First-principles data

Q: What does PET-OMat-S (machine-learned potential) give for SnGeSi2O8 (Cmmm)?
A: The B0 is 224 GPa.

Task: estimate the rVV10 result for GaAlSe₃ (Cmc2₁).
Answer: B0 38 GPa

Q: What does HSE06 give for ScTaAu8 (P4/m)?
A: The B0 is 159 GPa.

Task: estimate the SevenNet-0 (machine-learned potential) result for YTiB4 (Immm).
Answer: B0 185 GPa

Task: estimate the PBEsol result for SrSn₂ (P3̄m1).
Answer: B0 38 GPa

Task: estimate the EAM (force field) result for Mg3Pd6Ag2Au (C2/m) (remark: doubtful: it relaxed to a cell whose proportions differ from the given one's by over 8%).
Answer: B0 114 GPa

Task: estimate the PET-OMAD-S (machine-learned potential) result for SrAu₅ (F4̄3m).
Answer: B0 111 GPa

Q: What does HSE06 give for Zr₃ScCd₄ (I4mm)?
A: The B0 is 79 GPa.

Task: estimate the PET-OMAD-S (machine-learned potential) result for chalcopyrite AgAlSe₂.
Answer: B0 59 GPa

Q: What does PET-MAD-S 1.6 (machine-learned potential) give for ZrSnGe₂O₈ (Imm2)?
A: The B0 is 210 GPa.

Q: What does PBEsol+U give for GaVO₄ (F4̄3m)?
A: The B0 is 92 GPa.

Q: What does BEEF-vdW give for InAsS (P21/m)?
A: The B0 is 27 GPa.

Task: estimate the PBEsol result for Pb₃MgSe₄ (R3̄m).
Answer: B0 56 GPa

Task: estimate the PBEsol result for Sc2S3 (R-3c).
Answer: B0 87 GPa

Q: What does PBEsol give for V₄Au₃ (P6/mmm)?
A: The B0 is 185 GPa.

Task: estimate the PET-OMat-S (machine-learned potential) result for BeZnSi₂SbP₃ (P1).
Answer: B0 76 GPa

Q: What does PET-OMAD-S+D3(BJ) (machine-learned potential) give for In₆P₂As₃Sb (Pmm2)?
A: The B0 is 59 GPa.

Q: What does PBEsol give for CdTi4SnC2 (P-6m2)?
A: The B0 is 137 GPa.

Q: What does MACE-MPA-0 (machine-learned potential) give for Rh₆CuNiAl₄ (I4/mmm)?
A: The B0 is 194 GPa.

Task: estimate the MACE-MPA-0 (machine-learned potential) result for Ti₄Mo₃Pt (Pmmm).
Answer: B0 160 GPa

Q: What does PBEsol give for V2WSi6 (C222)?
A: The B0 is 203 GPa.

Q: What does rVV10 give for Pd₂PtTeS₄Se (P1)?
A: The B0 is 58 GPa.

Task: estimate the r2SCAN result for Rh₃Cu (P4/mmm).
Answer: B0 240 GPa

Q: What does HSE06 give for La4PdPtSi6 (C2)?
A: The B0 is 101 GPa.

Q: What does r2SCAN give for MgLaAgIn (F4̄3m)?
A: The B0 is 57 GPa.

Q: What does PET-MAD-S 1.6 (machine-learned potential) give for HgCd₅S₂Te₄ (P3m1)?
A: The B0 is 43 GPa.

Task: estimate the vdW-DF2 result for MgLaAu₂Zn₂ (P3̄m1).
Answer: B0 56 GPa

Task: estimate the PET-MAD-S 1.6+D3(BJ) (machine-learned potential) result for InSiS₃ (C2/m).
Answer: B0 36 GPa

Task: estimate the PBEsol result for Sc₃TiZn₄ (P4/mmm).
Answer: B0 92 GPa

Q: What does MACE-MPA-0 (machine-learned potential) give for Ti₂TaSn (Fm3̄m)?
A: The B0 is 152 GPa.

Task: estimate the PBEsol result for ordered ZnTe₀.₇₅Se₀.₂₅ (Cm).
Answer: B0 27 GPa

Task: estimate the MACE-MPA-0 (machine-learned potential) result for Cs₂TlCl₃ (Immm).
Answer: B0 14 GPa